First-principles data

With PET-OMat-S (machine-learned potential), we obtain for a neutral Ge vacancy (site 6 of 6) in Sn4Ge3 (space group P1) (28-atom cell, Sn-rich) an E_f of 1.43 eV. With GGA-PBEsol, we obtain for the (010) surface of PtSeTe (space group C2/m) (9.9 Å film) an electronic DOS in a window of about ±0.2 eV centered on the Fermi energy of 0.474 states/eV per atom.